DFT results

Q: What does rev-vdW-DF2 give for the band of the Hf-O stretch of OH bonded to Hf (mixed with the bend of OH bonded to Hf; the 2nd highest in wavenumber of 3 such; one mode per cell) at the reacting site before the step Hf-O-H* + ZnEt2 → Hf-O-ZnEt* + C2H6 (earlier: HfCl4 binds at O-H and loses Cl as HCl, then H2O replaces the grafted group's Cl with OH, releasing HCl (three times)) on (101)-oriented alpha-cristobalite SiO₂ with 4.9 Q3 Si-OH surface sites per nm² (cell area 1.6 nm²) (remark: not checked against measurements; less sure, as it couples to atoms that were held)?
A: The IR intensity per cell from the dynamic dipole normal to the surface is 1.1 km/mol.